DFT results

Zn2CuAl (space group Cmmm) by r2SCAN-L (remark: doubtful: it includes the strain energy of another functional's geometry) -> E_f 0.00 eV/atom